Simulation summary

ScIrGa2 [Cmcm, no. 63], pressure: 4.5 GPa; r2SCAN; density of states within about 0.2 eV of the Fermi level 0.539 states/eV per atom